{"formula": "gas-phase dissociative ionization e⁻ + AlCpCl → AlCl + Cp⁺ + 2 e⁻", "xc": "PBE0-D3(BJ)//ωB97X-D3(BJ)", "remark": "not checked against measurements", "reaction threshold energy from thermochemistry at 0 K [eV]": 9.99}
{"formula": "gas-phase dissociative electron attachment e⁻ + SnH2(OMe) → SnH2⁻ + OCH3", "xc": "r2SCAN-D4//ωB97X-D3(BJ)", "remark": "not checked against measurements", "reaction threshold energy from thermochemistry at 0 K [eV]": 0.85}
{"formula": "gas-phase dissociative ionization e⁻ + B(NMe2) → B⁺ + NMe2 + 2 e⁻", "xc": "ωB97M-V//ωB97X-D3(BJ)", "remark": "not checked against measurements", "reaction threshold energy from thermochemistry at 0 K [eV]": 13.50}
{"formula": "the gas-phase dissociative ionization e⁻ + SH(NEt2) → SH + NEt2⁺ (rearranged) + 2 e⁻", "xc": "r2SCAN-D4//ωB97X-D3(BJ)", "remark": "not checked against measurements", "reaction threshold energy from thermochemistry at 0 K [eV]": 7.50}
{"formula": "SH⁺ + SH + 2e⁻ channel in electron ionization of gaseous H₂S₂", "case": "parent molecule: disulfane", "xc": "CCSD(T)//ωB97X-D3(BJ)", "remark": "not checked against measurements", "reaction threshold energy from thermochemistry at 0 K [eV]": 12.96}
{"formula": "gas-phase dissociative attachment (e + SnCl₃(NCO) → NCO⁻ + SnCl₃)", "xc": "PBE0-D3(BJ)//ωB97X-D3(BJ)", "remark": "not checked against measurements", "reaction threshold energy from thermochemistry at 0 K [eV]": -0.01}
{"formula": "H-atom loss on electron ionization of gaseous SiH₃(OH) (products: SiH₂(OH)⁺ + H + 2 e⁻)", "xc": "CCSD(T)//ωB97X-D3(BJ)", "remark": "not checked against measurements", "reaction threshold energy from thermochemistry at 0 K [eV]": 11.22}
{"formula": "gas-phase dissociative electron attachment e⁻ + SiBr(OMe)3 → SiBr(OMe)2 + OCH3⁻", "xc": "r2SCAN-D4//ωB97X-D3(BJ)", "remark": "not checked against measurements", "reaction threshold energy from thermochemistry at 0 K [eV]": 3.43}
{"formula": "the gas-phase dissociative ionization e⁻ + Ti(SiH3)Cl3 → Ti(SiH3)Cl2 + Cl⁺ + 2 e⁻", "xc": "PBE0-D3(BJ)//ωB97X-D3(BJ)", "remark": "not checked against measurements", "reaction threshold energy from thermochemistry at 0 K [eV]": 17.20}
{"formula": "gas-phase dissociative electron attachment e⁻ + Sn(allyl)Cl3 → Sn(allyl)Cl2 + Cl⁻", "xc": "r2SCAN-D4//ωB97X-D3(BJ)", "remark": "not checked against measurements", "reaction threshold energy from thermochemistry at 0 K [eV]": -0.15}
{"formula": "the gas-phase dissociative electron attachment e⁻ + Ti(NMe2)(OH) → Ti(OH) + NMe2⁻", "xc": "B2GP-PLYP-D3(BJ)//ωB97X-D3(BJ)", "remark": "not checked against measurements; a ground state's spin is unsure", "reaction threshold energy from thermochemistry at 0 K [eV]": 3.24}
{"formula": "GaH⁺ + OH⁻ channel in the electron-impact ion-pair dissociation of gas-phase GaH(OH)", "xc": "r2SCAN-D4//ωB97X-D3(BJ)", "remark": "not checked against measurements", "reaction threshold energy from thermochemistry at 0 K [eV]": 9.82}